Relaxed structures from a DFT study of these cases:
- the etch step (*Ge)GeF3 + F2(g) → *GeF + GeF4(g) (F2 breaking the last Ge-Ge back bond; once the site has reacted with 2 HF) on Ge(111), with one H on each top Ge atom
- the etch step F2(g) → F (on a further Ge) + F (on a further Ge), with the surface's Ge-H parted, and Ge-H and H-F formed (the first reaction of F2 near the Ge-Ge back bond of (*Ge)GeF3; once the site has reacted with 2 HF) on Ge(111), with one H on each top Ge atom

They can include metastable forms, forms that only their symmetry keeps from distorting, and reference structures, such as a clean host or a free molecule. Many lattices were held, and may come from another functional. Learned potentials proposed many of the starting structures, and made any amorphous part.

A slab (1 F, 53 Ge and 19 H atoms), relaxed in r2SCAN+rVV10 with the first 27 atoms held:
73
Lattice="11.9997 0 0 -5.9999 10.3921 0 0 0 25" pbc="T T F"
H 0 0 6
H 4 0 6
H 8 0 6
H -2 3.464 6
H 2 3.464 6
H 6 3.464 6
H -4 6.928 6
H 0 6.928 6
H 4 6.928 6
Ge 0 0 7.541
Ge 4 0 7.541
Ge 8 0 7.541
Ge -2 3.464 7.541
Ge 2 3.464 7.541
Ge 6 3.464 7.541
Ge -4 6.928 7.541
Ge 0 6.928 7.541
Ge 4 6.928 7.541
Ge 0 2.309 8.358
Ge 4 2.309 8.358
Ge 8 2.309 8.358
Ge -2 5.773 8.358
Ge 2 5.773 8.358
Ge 6 5.773 8.358
Ge -4 9.237 8.358
Ge 0 9.237 8.358
Ge 4 9.237 8.358
Ge 0.008 2.314 10.794
Ge 4.005 2.295 10.781
Ge 8.011 2.314 10.795
Ge -1.991 5.777 10.794
Ge 2.007 5.779 10.794
Ge 5.998 5.762 10.805
Ge -4.038 9.216 10.822
Ge 3.99 9.238 10.805
Ge -0.009 9.25 10.779
Ge 2.006 1.149 11.603
Ge 6.014 1.16 11.611
Ge 10.014 1.157 11.616
Ge 0.012 4.624 11.611
Ge 4.001 4.594 11.592
Ge 8.013 4.624 11.614
Ge -1.999 8.089 11.601
Ge 1.978 8.096 11.593
Ge 5.948 8.049 11.7
Ge 2.066 1.212 14.038
Ge 4.055 4.543 14.015
Ge -1.917 8.101 14.037
Ge 1.962 8.156 14.015
Ge 6.046 1.17 14.052
Ge 10.031 1.173 14.059
Ge 0.037 4.635 14.054
Ge 8.036 4.623 14.056
Ge 6.249 8.221 14.176
H 4.096 5.984 14.512
H 3.229 7.456 14.494
Ge 4.045 0.019 14.833
Ge 8.028 0.028 14.845
Ge -1.96 3.48 14.842
Ge 2.046 3.496 14.837
Ge 6.047 3.457 14.842
Ge 0.05 6.943 14.837
Ge 0.079 0.133 14.878
Ge -3.844 6.914 14.874
F 5.096 7.56 15.38
H 4.031 0.009 16.383
H 8.016 0.014 16.393
H 0.086 0.139 16.425
H -1.966 3.476 16.392
H 2.042 3.468 16.385
H 6.035 3.455 16.391
H -3.828 6.916 16.422
H 0.03 6.954 16.385

A slab (3 F, 54 Ge and 19 H atoms), relaxed in r2SCAN+rVV10 with the first 27 atoms held:
76
Lattice="11.9997 0 0 -5.9999 10.3921 0 0 0 27.5" pbc="T T F"
H 0 0 6
H 4 0 6
H 8 0 6
H -2 3.464 6
H 2 3.464 6
H 6 3.464 6
H -4 6.928 6
H 0 6.928 6
H 4 6.928 6
Ge 0 0 7.541
Ge 4 0 7.541
Ge 8 0 7.541
Ge -2 3.464 7.541
Ge 2 3.464 7.541
Ge 6 3.464 7.541
Ge -4 6.928 7.541
Ge 0 6.928 7.541
Ge 4 6.928 7.541
Ge 0 2.309 8.358
Ge 4 2.309 8.358
Ge 8 2.309 8.358
Ge -2 5.773 8.358
Ge 2 5.773 8.358
Ge 6 5.773 8.358
Ge -4 9.237 8.358
Ge 0 9.237 8.358
Ge 4 9.237 8.358
Ge 0.01 2.315 10.793
Ge 4.004 2.289 10.776
Ge 8.011 2.317 10.794
Ge -1.991 5.771 10.797
Ge 2.009 5.777 10.793
Ge 5.999 5.75 10.815
Ge -4.046 9.209 10.836
Ge 3.976 9.243 10.805
Ge -0.038 9.256 10.76
Ge 1.946 8.108 11.544
Ge 2.007 1.147 11.599
Ge 6.015 1.156 11.595
Ge 10.013 1.162 11.614
Ge 0.017 4.622 11.619
Ge 4.002 4.583 11.6
Ge 8.016 4.62 11.637
Ge -2.005 8.082 11.607
Ge 5.924 8.039 11.719
Ge 2.091 1.205 14.028
Ge 6.072 1.15 14.028
Ge 4.088 4.49 14.029
Ge -1.888 8.097 14.041
Ge 1.98 8.164 13.951
Ge 10.051 1.182 14.054
Ge 0.058 4.634 14.063
Ge 8.047 4.63 14.084
H 3.322 7.469 14.205
Ge 6.176 8.192 14.225
H 4.15 5.971 14.45
Ge 4.071 0.013 14.827
Ge 8.06 0.016 14.833
Ge 0.099 6.94 14.846
Ge 0.099 0.143 14.879
Ge 6.085 3.416 14.869
Ge -1.941 3.486 14.854
Ge 2.056 3.486 14.862
Ge -3.833 6.936 14.886
Ge 4.967 7.35 16.222
H 4.06 0.015 16.375
H 0.105 0.229 16.418
H 6.067 3.315 16.405
H 2.058 3.449 16.407
H -1.941 3.468 16.402
H -3.788 6.926 16.431
H 0.097 6.974 16.389
H 2.031 10.368 16.377
F 3.28 7.275 16.652
F 5.524 5.788 16.764
F 5.56 8.358 17.509

A slab (5 F, 54 Ge and 19 H atoms), relaxed in r2SCAN+rVV10 with the first 27 atoms held:
78
Lattice="11.9997 0 0 -5.9999 10.3921 0 0 0 27.5" pbc="T T F"
H 0 0 6
H 4 0 6
H 8 0 6
H -2 3.464 6
H 2 3.464 6
H 6 3.464 6
H -4 6.928 6
H 0 6.928 6
H 4 6.928 6
Ge 0 0 7.541
Ge 4 0 7.541
Ge 8 0 7.541
Ge -2 3.464 7.541
Ge 2 3.464 7.541
Ge 6 3.464 7.541
Ge -4 6.928 7.541
Ge 0 6.928 7.541
Ge 4 6.928 7.541
Ge 0 2.309 8.358
Ge 4 2.309 8.358
Ge 8 2.309 8.358
Ge -2 5.773 8.358
Ge 2 5.773 8.358
Ge 6 5.773 8.358
Ge -4 9.237 8.358
Ge 0 9.237 8.358
Ge 4 9.237 8.358
Ge 0.009 2.333 10.791
Ge 4.016 2.306 10.793
Ge 7.998 2.314 10.81
Ge 6.025 5.721 10.816
Ge -1.975 5.754 10.796
Ge 1.994 5.776 10.781
Ge -4.022 9.213 10.821
Ge -0.05 9.263 10.758
Ge 3.959 9.252 10.804
Ge 1.929 8.1 11.518
Ge 2.004 1.15 11.587
Ge 6.01 1.148 11.641
Ge 10.017 1.174 11.629
Ge 3.994 4.622 11.615
Ge 5.937 8.035 11.625
Ge -2.003 8.064 11.605
Ge 0.024 4.622 11.652
Ge 8.043 4.609 11.685
Ge 1.914 8.097 13.916
Ge 2.15 1.225 14.027
Ge 4.052 4.361 14.044
Ge -1.864 8.06 14.035
Ge 6.086 1.113 14.085
Ge 9.979 1.15 14.092
Ge -0.182 4.481 14.079
H 3.283 7.414 14.109
Ge 6.252 8.151 14.092
Ge 8.022 4.603 14.153
Ge 0.1 0.117 14.643
H 4.146 5.85 14.633
Ge 1.932 3.512 14.846
Ge 0.083 6.8 14.81
Ge -1.921 10.357 14.841
Ge -3.811 6.913 14.895
Ge 2.043 10.3 14.878
Ge 6.075 3.369 14.954
Ge 9.766 3.285 15.25
Ge 4.787 7.13 15.829
F 8.353 2.451 16.228
H 2.019 3.417 16.388
H 0.088 6.932 16.351
H -3.836 6.995 16.436
H 2.021 10.172 16.408
H -1.97 10.364 16.387
F 0.142 0.111 16.533
H 5.888 3.337 16.473
H -1.542 3.625 16.586
F 3.237 7.213 16.603
F 5.577 5.893 16.757
H 5.739 9.383 17.018
F 5.415 8.444 17.298

A slab (5 F, 54 Ge and 19 H atoms), relaxed in r2SCAN+rVV10 with the first 27 atoms held:
78
Lattice="11.9997 0 0 -5.9999 10.3921 0 0 0 27.5" pbc="T T F"
H 0 0 6
H 4 0 6
H 8 0 6
H -2 3.464 6
H 2 3.464 6
H 6 3.464 6
H -4 6.928 6
H 0 6.928 6
H 4 6.928 6
Ge 0 0 7.541
Ge 4 0 7.541
Ge 8 0 7.541
Ge -2 3.464 7.541
Ge 2 3.464 7.541
Ge 6 3.464 7.541
Ge -4 6.928 7.541
Ge 0 6.928 7.541
Ge 4 6.928 7.541
Ge 0 2.309 8.358
Ge 4 2.309 8.358
Ge 8 2.309 8.358
Ge -2 5.773 8.358
Ge 2 5.773 8.358
Ge 6 5.773 8.358
Ge -4 9.237 8.358
Ge 0 9.237 8.358
Ge 4 9.237 8.358
Ge 0.009 2.317 10.794
Ge 4.005 2.29 10.775
Ge 8.011 2.317 10.794
Ge 6.002 5.75 10.813
Ge -1.991 5.771 10.798
Ge 2.007 5.778 10.792
Ge -4.042 9.212 10.834
Ge 3.977 9.246 10.804
Ge -0.038 9.255 10.76
Ge 1.948 8.109 11.541
Ge 2.007 1.15 11.599
Ge 6.015 1.155 11.594
Ge 10.013 1.164 11.617
Ge 0.016 4.623 11.622
Ge 4.002 4.585 11.596
Ge 8.017 4.62 11.642
Ge -2.004 8.082 11.609
Ge 5.927 8.041 11.707
Ge 1.98 8.167 13.948
Ge 2.097 1.21 14.029
Ge 6.074 1.152 14.025
Ge 4.09 4.494 14.023
Ge -1.887 8.099 14.043
Ge 10.053 1.185 14.057
Ge 0.061 4.636 14.067
Ge 8.047 4.631 14.09
H 3.321 7.471 14.201
Ge 6.187 8.202 14.203
H 4.15 5.978 14.435
Ge 4.075 0.017 14.829
Ge 8.061 0.018 14.832
Ge 0.101 6.943 14.847
Ge 0.104 0.147 14.876
Ge 6.084 3.416 14.869
Ge -1.94 3.489 14.86
Ge 2.061 3.491 14.864
Ge -3.833 6.939 14.887
Ge 4.971 7.354 16.19
H 4.067 0.025 16.377
H 0.111 0.219 16.416
H 6.061 3.304 16.403
H -1.939 3.468 16.407
H 2.07 3.453 16.409
H -3.797 6.939 16.432
H 0.102 6.98 16.391
H 2.033 10.361 16.376
F 3.292 7.251 16.642
F 5.553 5.784 16.698
F 5.569 8.336 17.495
F 6.048 4.632 18.788
F 6.3 3.91 19.972

A slab (5 F, 54 Ge and 19 H atoms), relaxed in r2SCAN+rVV10 with the first 27 atoms held:
78
Lattice="11.9997 0 0 -5.9999 10.3921 0 0 0 27.5" pbc="T T F"
H 0 0 6
H 4 0 6
H 8 0 6
H -2 3.464 6
H 2 3.464 6
H 6 3.464 6
H -4 6.928 6
H 0 6.928 6
H 4 6.928 6
Ge 0 0 7.541
Ge 4 0 7.541
Ge 8 0 7.541
Ge -2 3.464 7.541
Ge 2 3.464 7.541
Ge 6 3.464 7.541
Ge -4 6.928 7.541
Ge 0 6.928 7.541
Ge 4 6.928 7.541
Ge 0 2.309 8.358
Ge 4 2.309 8.358
Ge 8 2.309 8.358
Ge -2 5.773 8.358
Ge 2 5.773 8.358
Ge 6 5.773 8.358
Ge -4 9.237 8.358
Ge 0 9.237 8.358
Ge 4 9.237 8.358
Ge 0.008 2.316 10.794
Ge 4.004 2.29 10.775
Ge 8.011 2.316 10.794
Ge 6 5.749 10.813
Ge -1.991 5.771 10.798
Ge 2.006 5.779 10.792
Ge -4.042 9.21 10.835
Ge 3.979 9.244 10.805
Ge -0.037 9.257 10.76
Ge 1.948 8.111 11.542
Ge 2.008 1.148 11.597
Ge 6.015 1.157 11.596
Ge 10.013 1.163 11.618
Ge 0.016 4.623 11.62
Ge 4 4.585 11.597
Ge 8.016 4.62 11.639
Ge -2.003 8.082 11.609
Ge 5.928 8.039 11.711
Ge 1.982 8.171 13.949
Ge 2.096 1.209 14.026
Ge 6.074 1.155 14.028
Ge 4.09 4.496 14.024
Ge -1.884 8.101 14.043
Ge 10.055 1.185 14.058
Ge 0.063 4.638 14.064
Ge 8.049 4.632 14.086
H 3.327 7.482 14.197
Ge 6.185 8.196 14.211
H 4.15 5.978 14.444
Ge 4.074 0.018 14.829
Ge 8.061 0.022 14.834
Ge 0.104 6.944 14.848
Ge 0.106 0.144 14.876
Ge 6.085 3.42 14.869
Ge -1.937 3.49 14.857
Ge 2.061 3.49 14.86
Ge -3.829 6.938 14.886
Ge 4.974 7.353 16.208
H 4.062 0.021 16.377
H 0.116 0.226 16.415
H 6.063 3.316 16.405
H -1.936 3.471 16.405
H 2.063 3.451 16.405
H -3.792 6.933 16.431
H 0.102 6.979 16.391
H 2.032 10.368 16.378
F 3.281 7.272 16.633
F 5.533 5.795 16.754
F 5.56 8.374 17.488
F 3.596 6.747 19.086
F 4.096 6.565 20.387

A slab (5 F, 54 Ge and 19 H atoms), relaxed in r2SCAN+rVV10 with the first 27 atoms held:
78
Lattice="11.9997 0 0 -5.9999 10.3921 0 0 0 27.5" pbc="T T F"
H 0 0 6
H 4 0 6
H 8 0 6
H -2 3.464 6
H 2 3.464 6
H 6 3.464 6
H -4 6.928 6
H 0 6.928 6
H 4 6.928 6
Ge 0 0 7.541
Ge 4 0 7.541
Ge 8 0 7.541
Ge -2 3.464 7.541
Ge 2 3.464 7.541
Ge 6 3.464 7.541
Ge -4 6.928 7.541
Ge 0 6.928 7.541
Ge 4 6.928 7.541
Ge 0 2.309 8.358
Ge 4 2.309 8.358
Ge 8 2.309 8.358
Ge -2 5.773 8.358
Ge 2 5.773 8.358
Ge 6 5.773 8.358
Ge -4 9.237 8.358
Ge 0 9.237 8.358
Ge 4 9.237 8.358
Ge 0.009 2.315 10.794
Ge 4.005 2.288 10.775
Ge 8.012 2.315 10.794
Ge 6.001 5.748 10.814
Ge -1.99 5.771 10.798
Ge 2.009 5.775 10.793
Ge -4.042 9.212 10.835
Ge 3.98 9.243 10.804
Ge -0.036 9.256 10.759
Ge 1.948 8.108 11.539
Ge 2.007 1.15 11.602
Ge 6.016 1.155 11.596
Ge 10.014 1.162 11.618
Ge 0.017 4.622 11.622
Ge 4.003 4.581 11.598
Ge 8.018 4.619 11.639
Ge -2.002 8.082 11.606
Ge 5.929 8.039 11.711
Ge 1.981 8.169 13.945
Ge 2.094 1.21 14.032
Ge 6.074 1.154 14.028
Ge 4.091 4.491 14.027
Ge -1.883 8.1 14.04
Ge 10.054 1.183 14.059
Ge 0.063 4.636 14.066
Ge 8.05 4.631 14.086
H 3.329 7.484 14.189
Ge 6.186 8.195 14.21
H 4.155 5.976 14.437
Ge 4.074 0.017 14.829
Ge 8.061 0.019 14.833
Ge 0.104 6.943 14.846
Ge 0.104 0.143 14.88
Ge 6.087 3.418 14.87
Ge -1.937 3.488 14.858
Ge 2.061 3.491 14.868
Ge -3.828 6.938 14.885
Ge 4.966 7.337 16.191
H 4.064 0.017 16.377
H 0.113 0.222 16.419
H 6.069 3.309 16.405
H -1.937 3.47 16.406
H 2.066 3.461 16.414
H -3.788 6.935 16.431
H 0.104 6.981 16.39
H 2.032 10.364 16.377
F 3.273 7.217 16.608
F 5.552 5.792 16.746
F 5.507 8.366 17.485
F 3.248 6.549 18.969
F 3.315 6.182 20.328
